Calculated properties

[DFT (r2SCAN)] Sr3LaFe4O12 (Im-3m), neutral Sr vacancy defect, 40-atom cell: average DOS within approximately ±0.4 eV of the Fermi level = 0.165 states/eV per atom, largest on-site spin moment = 3.297 μB
[hybrid DFT (HSE06)] Ti2Ag (I4/mmm), Cu substituting for Ag, 1 in 9: average DOS within approximately ±0.4 eV of the Fermi level = 0.422 states/eV per atom
[mBEEF] Fe3Ir (P4/mmm), Pt substituting for Ir, 1 in 8: average DOS within approximately ±0.4 eV of the Fermi level = 0.547 states/eV per atom, spin polarization near the Fermi level = -36.36 %, total spin magnetic moment of the cell = 75.68 μB, largest on-site spin moment = 3.021 μB
[hybrid DFT (HSE06)] ordered SrNi2Ge0.5Si0.5 (P-3m1), neutral Ni vacancy defect (next to 3 Ge and 3 Ni), 32-atom cell: average DOS within approximately ±0.4 eV of the Fermi level = 0.414 states/eV per atom
[HSE12] Sr2MnO3F (P4/nmm), K substitutional on Sr (next to 5 F and 4 O), 12.5% K (remark: not the ground state): average DOS within approximately ±0.4 eV of the Fermi level = 0.024 states/eV per atom, spin polarization near the Fermi level = 100 %, total spin magnetic moment of the cell = 15 μB, largest on-site spin moment = 3.491 μB
[WC] ScRu2RhGa4 (R-3m), Sn substituting for Ga (next to 6 Ga, 1 Rh, 4 Ru and 3 Sc), 1 in 16: average DOS within approximately ±0.4 eV of the Fermi level = 0.376 states/eV per atom
[r2SCAN+rVV10] Ni8In2Bi (P4/mmm), neutral Ni on the In site, 44-atom cell: average DOS within approximately ±0.4 eV of the Fermi level = 0.780 states/eV per atom, spin polarization near the Fermi level = -35.54 %, total spin magnetic moment of the cell = 7.158 μB, largest on-site spin moment = 0.904 μB
[hybrid DFT (HSE06)] MgLa5Sc2 (I4mm), In substituting for Mg, 1 in 4 (remark: doubtful: the cells may differ in a second way, such as a distortion that only some of them made, so their differences needn't come from the stated change): average DOS within approximately ±0.4 eV of the Fermi level = 1.120 states/eV per atom
[DFT (r2SCAN)] Mo2RuNi (P4/mmm), Mn substituting for Ni, 1 in 8: average DOS within approximately ±0.4 eV of the Fermi level = 0.686 states/eV per atom, spin polarization near the Fermi level = -7.17 %, total spin magnetic moment of the cell = 3.321 μB, largest on-site spin moment = 3.284 μB
[OFR2] Al4Zr2C5 (R-3m): average DOS within approximately ±0.4 eV of the Fermi level = 0.148 states/eV per atom
[optPBE-vdW] Pd13Ni2 (P-1): average DOS within approximately ±0.4 eV of the Fermi level = 1.607 states/eV per atom, spin polarization near the Fermi level = -29.77 %, largest on-site spin moment = 0.939 μB
[DFT (r2SCAN)] Y4BiAs2Se (P2/m), neutral As vacancy (site 2 of 2), 32-atom cell: average DOS within approximately ±0.4 eV of the Fermi level = 0.311 states/eV per atom
[rev-vdW-DF2] MoTiTe4 (P-6m2), neutral Mo vacancy, 24-atom cell: average DOS within approximately ±0.4 eV of the Fermi level = 0.740 states/eV per atom
[hybrid DFT (HSE06)] Sc2Zr3C4 (C2/m), Nb substitutional on Zr (6-fold site), 1 in 9: average DOS within approximately ±0.4 eV of the Fermi level = 0.244 states/eV per atom
[HSE06+D3(BJ)] HfPt3Se6Te2 (P3m1): average DOS within approximately ±0.4 eV of the Fermi level = 0.177 states/eV per atom
[DFT-PBEsol] Sr3Mg2Au4Ga2 (P-3m1), neutral Sr vacancy defect (next to 6 Au and 6 Ga), 44-atom cell: average DOS within approximately ±0.4 eV of the Fermi level = 0.520 states/eV per atom
[DFT (r2SCAN)] Ba2CuZn3Sn4 (P-4m2), neutral Zn vacancy defect (5-fold site), 30-atom cell (remark: doubtful): average DOS within approximately ±0.4 eV of the Fermi level = 0.352 states/eV per atom
[r2SCAN+rVV10] La2Pd3IrSn4 (C222), Ni substitutional on Pd (4-fold site), 1 in 9: average DOS within approximately ±0.4 eV of the Fermi level = 0.562 states/eV per atom
[DFT (r2SCAN)] CuAu2Te4 (C2/m), Br substitutional on Te (7-fold site), 1 in 16: average DOS within approximately ±0.4 eV of the Fermi level = 0.461 states/eV per atom
[DFT (r2SCAN)] tetragonal YSi2: average DOS within approximately ±0.4 eV of the Fermi level = 0.397 states/eV per atom
[DFT-PBEsol] CaLaRh2 (P4/mmm), neutral La on the Ca site, 32-atom cell: average DOS within approximately ±0.4 eV of the Fermi level = 0.443 states/eV per atom
[DFT-PBEsol] TiV2C2 (Immm), N substitutional on C, 7.14% N: average DOS within approximately ±0.4 eV of the Fermi level = 0.425 states/eV per atom
[BLYP] AuCu3Al2 (I41/amd): average DOS within approximately ±0.4 eV of the Fermi level = 0.224 states/eV per atom
[hybrid DFT (HSE06)] Au3Cu (Pm-3m), Al substituting for Au, 1 in 24: average DOS within approximately ±0.4 eV of the Fermi level = 0.254 states/eV per atom
[DFT (LDA)] Sc2FeAu (P4/mmm), neutral Au-on-Fe antisite, 32-atom cell: average DOS within approximately ±0.4 eV of the Fermi level = 0.689 states/eV per atom
[OFR2] Zr5Sn3S (P63/mcm): average DOS within approximately ±0.4 eV of the Fermi level = 0.508 states/eV per atom
[TASK] SrGa2Al (Pnma): average DOS within approximately ±0.4 eV of the Fermi level = 0.244 states/eV per atom
[DFT-PBEsol] LaFe (R-3m), Sc substitutional on La, 1 in 14: average DOS within approximately ±0.4 eV of the Fermi level = 1.207 states/eV per atom, spin polarization near the Fermi level = -6.21 %, total spin magnetic moment of the cell = 15.38 μB, largest on-site spin moment = 1.185 μB
[DFT-PBEsol] TiCo6Al5 (Cmmm): average DOS within approximately ±0.4 eV of the Fermi level = 0.607 states/eV per atom, VRH shear modulus G = 96.55 GPa, VRH-averaged elastic modulus E = 248.7 GPa, Poisson's ratio from the Hill-averaged bulk and shear moduli = 0.288, polycrystalline longitudinal sound velocity = 7.080 km/s, S-wave velocity of the polycrystalline material = 3.863 km/s
[BEEF-vdW] FeIr3AgRh11 (P4/mmm): average DOS within approximately ±0.4 eV of the Fermi level = 1.266 states/eV per atom, spin polarization near the Fermi level = -1.58 %, largest on-site spin moment = 3.069 μB
[r2SCAN+D3(BJ)] Rh2B (Pnma): average DOS within approximately ±0.4 eV of the Fermi level = 0.720 states/eV per atom
[hybrid DFT (HSE06)] Nb3WSi2C6 (P3m1), Sn substitutional on Si (site 1 of 2), 1 in 6: average DOS within approximately ±0.4 eV of the Fermi level = 0.290 states/eV per atom